Simulation summary

Compound, Theory, Remark, Activation energy from the adsorbed reactant [eV], ETS relative to the gas-phase reactant [eV]
splitting of chemisorbed SiH3CH3 into adsorbed SiH2CH3 and a hydrogen adatom on Si-terminated WSi2(112) with the tetragonal structure, rev-vdW-DF2, this method missed its lab check, 0.33, 0.01